DFT results

WTe2, sheet, two layers, parallel, Te over Te by rev-vdW-DF2 -> ionization potential 4.93 eV
ordered InP₀.₅As₀.₅ (P4̄m2, tetragonal) by GGA-PBEsol -> modulus of rigidity (Hill average) 28.61 GPa, VRH-averaged elastic modulus E 74.13 GPa, elastic stiffness c11 104.9 GPa, elastic stiffness c12 28.91 GPa, elastic stiffness c13 47.86 GPa, elastic stiffness c33 84.79 GPa